crystal & system & functional & remark & mean length of the stretching bonds [Å] & Cartesian force constant between the bond's two atoms (along the bond) [eV/Å²] & share of the named motion in the band [%] \\
\hline
low-cristobalite SiO$_{2}$(101) (single-silanol coverage: 4.9 nm⁻²) & band of the C-C stretch of CH3 bonded to C (mixed with the rock of CH3 bonded to C; the higher in wavenumber of 2 such; one mode per cell) at the reacting site after the step O-HfCl3* + iPrOH → O-HfCl2(OiPr)* + HCl (earlier: HfCl4 binds at O-H and loses Cl as HCl), simulation cell of 1.6 nm² & r2SCAN+rVV10 & the product may have lower forms & 1.517 & 18.4 & 59 \\